Sc2GeSb2Te7 (P-3m1) by rVV10 → V/N 32.0 Å^3/atom
CdCsP (P63/mmc) by vdW-DF3-opt1 → V/N 31.7 Å^3/atom